{"compound": "TiMn2", "space_group": "Fd-3m", "system": "spins tetrahedral", "method": "DFT-LDA", "net spin moment [μ_B/atom]": 0.00}
{"compound": "NaMnAs", "space_group": "P4/nmm", "system": "at 4.5 GPa", "method": "PBEsol+SOC", "net spin moment [μ_B/atom]": 0.50}
{"compound": "TaMoTiO6", "space_group": "P-31c", "system": "+3% uniaxial strain along [11-20], other dimensions held", "method": "HSE06 hybrid DFT", "net spin moment [μ_B/atom]": 0.33}
{"compound": "MoTa3O8", "space_group": "I4/mmm", "method": "HISS", "net spin moment [μ_B/atom]": 0.42}